When SnIr2O6 (space group C2/m) (no spin) is calculated with r2SCAN+rVV10, the ρ is 10.11 g/cm³ and the cohesive energy (E_coh) is 5.12 eV/atom.

We ran r²SCAN on Cr₂Si (space group No. 139) and found that its ρ is 6.24 g/cm³, its cohesive energy (E_coh) is 3.95 eV/atom and its N(EF) is 1.029 per eV per atom.